At the PET-OMat-S (machine-learned potential) level, PdCo2Mn (space group P3m1) shows a ΔE_f of 0.10 eV per atom.
At the rev-vdW-DF2 level, Sn3S2Te4 (space group P3m1) shows a ΔE_f of -0.17 eV per atom.
At the PBEsol level, RuMnGe (space group P6_3/mmc) shows a ΔE_f of -0.14 eV per atom.
At the PET-OMat-S (machine-learned potential) level, Co2LaGe2 (space group I4/mmm) shows a ΔE_f of -0.59 eV per atom.